Computed values

[r²SCAN+rVV10] anti-K2NiF4-type Bi2Ca4O: Psp = 0.0 μC/cm²
[r²SCAN+U] F4InV (C2/c, #15): phonon free energy at 50 K = 45 meV per atom, phonon free energy at 100 K = 41 meV per atom, phonon free energy at 200 K = 25 meV per atom, phonon free energy at 298 K = -1 meV per atom, phonon free energy at 600 K = -120 meV per atom, phonon free energy at 1000 K = -335 meV per atom
[r2SCAN] O6SnTeZn (P321, #150): wavenumber of the highest-lying longitudinal polar phonon = 778 cm-1
[r²SCAN+rVV10 and r²SCAN] Sn2SeS (Pmc21): mean energy of the longitudinal polar phonons = 25 meV